Calculated properties

At the DFT-r2SCAN level, AgTaF6 (silver hexafluorotantalate) (space group P-31c, No. 163) shows a phonon cut-off frequency ν_max of 686 cm^-1, a mean vibrational frequency of 252 cm^-1, an equivalent Debye temperature for the first phonon frequency moment of 484 K, a largest gap in the vibrational density of states (VDOS) of 260 cm^-1, a phonon zero-point energy E_ZP of 46.9 meV atom⁻¹ and a constant-volume specific heat capacity at 298 K of 0.418 J g⁻¹ K⁻¹.